DFT results

1. Al8Pd4La [#139]: r²SCAN unscreened Drude plasma energy 4.48 eV, lowest principal unscreened plasma frequency 4.13 eV, lowest plasmon frequency 15.16 eV, plasmonic FOM (−Re ε/Im ε) at 633 nm 0.14, solar absorptivity of the opaque material 40 %, visible light transmittance of a 10 nm film 25 %